Within HSE06, Ba substituting for Ga in gallium antimonide GaSb is found to have a distance from the Ba atom to its nearest neighbour, Sb (charge +1) of 3.20 Å, a displacement of the Ba atom from the lattice site (charge +1) of 1.44 Å, a distance from the Ba atom to its nearest neighbour, Sb (charge 0) of 3.20 Å, a displacement of the Ba atom from the lattice site (charge 0) of 1.43 Å, a distance from the Ba atom to its nearest neighbour, Sb (charge -1) of 3.11 Å and a displacement of the Ba atom from the lattice site (charge -1) of 1.33 Å.